Computed values

Crystal, Symmetry, System, Functional, Distance between the film's outermost nuclei other than H [Å], Shortest distance between two atoms other than H [Å]
ordered Sn0.5Si0.5, No. 51, "(100) face, 8.5 Å film, hydrogen-capped", DFT (PBEsol), 6.655, 2.353
zinc-blende SiGe, F-43m, "(110) surface, 4.0 Å film, hydrogen-capped", DFT (PBE), 1.927, 2.404
R8 Ge, No. 148, "(10-10) face, 6.4 Å film, hydrogen-capped", DFT (PBEsol), 6.597, 2.427
C, Fd-3m, "(111) surface, 6.2 Å film, hydrogen-capped", DFT (PBEsol), 4.576, 1.529
Si-I, -, "(001) face, 9.6 Å film, hydrogen-capped", DFT (PBE), 8.151, 2.356
α-Sn, No. 227, "(110) face, 11.6 Å film, hydrogen-capped", DFT (PBEsol), 9.118, 2.800
2H-SiC, -, "(10-10) face, 5.4 Å film, hydrogen-capped", r2SCAN meta-GGA, 3.503, 1.869